Simulation summary

DD-RSH-CAM run on Li6NBr3 [Ibca, no. 73], Br self-interstitial (Br_i) finished: transition level above valence band (+1/0) = 1.85 eV, transition level below conduction band (+1/0) = 3.09 eV, transition level above valence band (0/-1) = 2.39 eV, transition level below conduction band (0/-1) = 2.56 eV
r²SCAN with HSE06 band edges run on Y3AlO6 [Cmc21, no. 36], Al-on-Y antisite defect (Al_Y), Wyckoff position 8b at (0.19, 0.39, 0.04) (remark: further charges may be stable) finished: transition level above valence band (+2/0) = 0.94 eV, transition level below conduction band (+2/0) = 5.14 eV, transition level above valence band (0/-2) = 5.44 eV, transition level below conduction band (0/-2) = 0.63 eV
DFT-HSE06 run on double perovskite Sr2ScTaO6 [P21/c, no. 14], H interstitial (H_i) finished: transition level above valence band (+1/-1) = 4.22 eV, transition level below conduction band (+1/-1) = 0.88 eV
r²SCAN with HSE06 band edges run on SrGeO3 [P-1], Ge vacancy, site 2i at 0.25 0.79 0.71 finished: transition level above valence band (+2/+1) = 1.09 eV, transition level below conduction band (+2/+1) = 4.16 eV, transition level above valence band (+1/0) = 1.60 eV, transition level below conduction band (+1/0) = 3.64 eV, transition level above valence band (0/-1) = 2.25 eV, transition level below conduction band (0/-1) = 3.00 eV
DFT-HSE06 run on tetragonal garnet CaGeO3, H interstitial (H_i) finished: transition level above valence band (+1/-1) = 4.35 eV, transition level below conduction band (+1/-1) = 0.22 eV
DFT-r2SCAN run on wurtzite AlN [P63mc], O on N's site next to interstitial N (remark: O_N–N_i(-2) has rearranged away from the named sites) finished: transition level above valence band (0/-2) = 2.70 eV
DFT-HSE06 run on ordered Hf0.5Zr0.5O2 [Pc, no. 7], complex formed by a W dopant on a Hf site and a La dopant on a Zr site (W_Hf–La_Zr), long-range-ordered alloy finished: transition level above valence band (-1/-2) = 4.88 eV, transition level below conduction band (-1/-2) = 0.70 eV, transition level above valence band (-2/-3) = 4.96 eV, transition level below conduction band (-2/-3) = 0.63 eV
DD-RSH-CAM run on monoclinic double perovskite Sr2InNbO6, Li dopant on a Sr site (Li_Sr) finished: transition level above valence band (+1/-1) = 1.84 eV, transition level below conduction band (+1/-1) = 4.69 eV
DD-RSH-CAM run on gamma-TeO2 [P212121, no. 19], Fe dopant on a Te site (Fe_Te) finished: transition level above valence band (-2/-4) = 4.63 eV, transition level below conduction band (-2/-4) = 0.55 eV
DD-RSH-CAM run on ZrS3 [Cmcm, no. 63], P dopant on a S site (P_S), at (x, y, z) = (0.2, 0.91, 0.25), Wyckoff 8g (remark: further charges may be stable) finished: transition level above valence band (+3/+1) = 0.46 eV, transition level below conduction band (+3/+1) = 1.64 eV, transition level above valence band (+1/0) = 0.97 eV, transition level below conduction band (+1/0) = 1.14 eV, transition level above valence band (0/-1) = 1.36 eV, transition level below conduction band (0/-1) = 0.74 eV
r²SCAN+rVV10 with HSE06 band edges run on Ag3NbS4 [P-43m, no. 215], W dopant on a Nb site (W_Nb) finished: transition level above valence band (+1/0) = 1.28 eV, transition level below conduction band (+1/0) = 1.28 eV, transition level above valence band (0/-1) = 2.29 eV, transition level below conduction band (0/-1) = 0.27 eV
r²SCAN+rVV10 with HSE06 band edges run on C4H4BrN2NaO3 [C2/c, no. 15], C vacancy (V_C), crystallographic site 8f, atomic coordinates (0.21, 0.05, 0.67) finished: transition level above valence band (+2/0) = 0.13 eV, transition level below conduction band (+2/0) = 4.34 eV, transition level above valence band (0/-1) = 4.36 eV, transition level below conduction band (0/-1) = 0.11 eV